First-principles data

monoclinic HfO2 (P21/c), Nb on Hf's site next to interstitial O by HSE06 → complex binding energy (isolated defects minus complex) for (Nb_Hf-O_i)^{•••} formed from Nb_Hf^{•} + O_i^{••} -0.39 eV, complex binding energy (isolated defects minus complex) for (Nb_Hf-O_i)^{••} formed from Nb_Hf^{•} + O_i^{•} -0.20 eV, complex binding energy (isolated defects minus complex) for (Nb_Hf-O_i)′ formed from Nb_Hf^{•} + O_i′′ 0.67 eV, complex binding energy (isolated defects minus complex) for (Nb_Hf-O_i)′′ formed from Nb_Hf^{×} + O_i′′ 0.19 eV
paraelectric SbSI by r2SCAN → elastic tensor component C66 2.8 GPa
Pd12Cu6Au (R-3) by r2SCAN → modulus of the gold nuclear quadrupole coupling e²Qq/h 21.4 MHz, highest-frequency Au NQR line 10.7 MHz
KOsBr6 (R-3m) by r2SCAN+rVV10 → modulus of the osmium nuclear quadrupole coupling e²Qq/h 62.1 MHz, highest-frequency Os NQR line 31.0 MHz
WSb2O6 (P-1), Sn substituting for Sb (SnSb), Wyckoff 2i, at 0.38 0.92 0.33 in direct coordinates by r2SCAN with HSE06 band edges → zero-phonon energy for hole capture at a centre of charge -1 1.23 eV, reorganization energy for hole capture by the q = -1 defect 0.77 eV, mean phonon energy E_ph for capture of a hole by the -1 charge state 50 meV, classical nonradiative hole-trapping barrier (defect charge -1 before capture) 0.07 eV
Mn2Pt9Sb (P4/mmm) by r2SCAN with spin–orbit coupling → MAE/V -0.63 MJ/m³, magnetic anisotropy ΔE -0.37 meV per magnetic atom
Fe2Co5Ge (Pbam) by r2SCAN with spin–orbit coupling → MAE/V 0.035 MJ/m³, magnetic anisotropy ΔE 0.0028 meV per magnetic atom
V5Rh4Ir (P4/mmm) by r2SCAN with spin–orbit coupling → MAE/V 0.030 MJ/m³, magnetic anisotropy ΔE 0.013 meV per magnetic atom